compound  space group  system  functional  result
KO  Cmce  -  PBE0  median optical excitation energy 12.84 eV
monoclinic ordered Hf$_{0.5}$Ti$_{0.5}$Ag  P2$_{1}$/m  (4+4) SL  r2SCAN  volume per atom 18.1 Å^3/atom
tetragonal RhRuHf$_{2}$  P4/mmm  (4+4) SL  r2SCAN  formation energy from the elements -0.91 eV per atom
SiP  -  sheet, two layers, turned 180°, P over Si  r²SCAN+D3(BJ)  ionisation energy 5.67 eV